First-principles data

rev-vdW-DF2 run on the reaction SiCl* → Cl* + Si* on Si-terminated NiSi2(111) precovered with 15.6 Si per nm², 1.15 nm² cell (remark: the barrier may be too high, as the path starts above the reactants' lowest state) finished: TS Si···Cl distance (bond cleavage) = 2.68 Å, modulus of the imaginary harmonic frequency of the transition structure on a rigid slab = 127 cm-1, net atomic Bader charges summed over the adsorbate in the transition state = -0.25 e, zero-point energy correction to the forward activation energy = -0.03 eV